| Compound | Space group | Method | Screening parameter [Å⁻¹] |
|---|---|---|---|
| NbBi₃O₇ | P1̄ | a fit to the RPA's screening (on r2SCAN's bands) | 1.30 |